Simulation summary

1. wurtzite-phase ZnO (10-10), bare prior to replacing O with 2 Cl (1.5 per square nanometre), recoil ejection of Zn from the surface, outward kick perpendicular to the surface on the Zn atom (2 Zn-O plus 2 Zn-Cl surface bonds, 2.85 Å below the top atom), 1.34 nm² supercell at 0 K, one trajectory after 13.85 eV recoil: r2SCAN molecular dynamics ejection angle from the surface normal as the ZnCl clears the surface 4 °, parallel kinetic energy E_∥ of ZnCl on clearing the surface 0.01 eV, KE_rot + KE_vib of ZnCl as it clears the surface 0.07 eV, E_k(slab) when the ZnCl gets clear of the surface 1.49 eV, greatest atomic displacement in the substrate at the instant the recoiling ZnCl escapes 1.45 Å
2. initially bare Al(111), then modified (added H: 4.8 per nm²), recoil ejection of AlH from the surface, kick along the outward normal to the group AlH as a whole, which has 3 Al-Al and 2 Al-H bonds to the surface and whose Al lies 1.49 Å below the highest atom, 0.83 nm² cell at 0 K, one trajectory after a recoil of 1.689 eV: r2SCAN molecular dynamics ejection angle from the surface normal as the AlH3 clears the surface 9 °, parallel kinetic energy E_∥ of AlH3 on clearing the surface 0.00 eV, KE_rot + KE_vib of AlH3 as it clears the surface 0.04 eV, E_k(slab) when the AlH3 gets clear of the surface 0.15 eV, greatest atomic displacement in the substrate at the instant the recoiling AlH3 escapes 0.23 Å
3. Ru(0001), with a full layer of H in fcc hollows, recoil ejection of RuH from the surface, outward normal recoil on the RuH moiety as a whole, bridging ligands shared with neighbours included, surface coordination 9 Ru-Ru/2 Ru-H/2 H-Ru, Ru 1.04 Å down from the highest atom, 1.01 nm² surface cell, 0 K, 8.631 eV, one trajectory: r2SCAN molecular dynamics polar ejection angle θ as the Ru clears the surface 2 °, in-plane kinetic energy of Ru on leaving the surface 0.00 eV, substrate kinetic energy as the ruthenium atom escapes from the surface 0.17 eV, maximum slab-atom displacement d_max as the Ru clears the surface 0.26 Å
4. reconstructed F-terminated a-Al2O3 surface, recoil ejection of AlF from the surface, one trajectory at a recoil energy of 21.05 eV, collective outward-normal kick to AlF including bridging ligands, 4 Al-O, 1 Al-F and 1 F-Al surface bonds, Al 2.99 Å below the highest atom, 1.11 nm² cell, 0 K: r2SCAN molecular dynamics (remark: a learned potential made the glass) ejection angle from the surface normal as the AlF2 clears the surface 36 °, parallel kinetic energy E_∥ of AlF2 on clearing the surface 1.31 eV, KE_rot + KE_vib of AlF2 as it clears the surface 1.36 eV, E_k(slab) when the AlF2 gets clear of the surface 2.66 eV, greatest atomic displacement in the substrate at the instant the recoiling AlF2 escapes 0.88 Å